With DFT (r2SCAN), we obtain for the V_N (q = 0) defect in Nb2CN (Pmmn) (32-atom supercell, elemental reference states) (remark: doubtful: it includes the strain energy of another functional's geometry) a defect formation energy of 1.39 eV.
With DFT (PBEsol), we obtain for a neutral S-on-Te antisite (next to 3 Sb) in a sheet of GeSb2S2Te2 (28-atom cell, from the pure elements) (remark: doubtful: it includes the strain energy of another functional's geometry) a defect formation energy of -0.21 eV.